First-principles data

bare (111)-oriented aluminum surface, ordered monolayer of the amine C6H7N (R-NH2 → RNH2*, R = phenyl) by BEEF-vdW on rev-vdW-DF2 geometries (remark: this kind of calculation missed its lab check; at one density or more, not every molecule is bonded to the surface) => packing density with the lowest energy per molecule (out of 3.63, 4.15 and 4.84) 4.15 molecules/nm²